DFT results

Task: estimate the r2SCAN+D4 result for SeCl2 (space group P212121).
Answer: total magnetic moment per atom 0.0 μ_B/atom

Q: What does SCAN give for pyrochlore Bi<sub>2</sub>Ir<sub>2</sub>O<sub>7</sub>?
A: The total magnetic moment per atom is 0.0 μ_B/atom.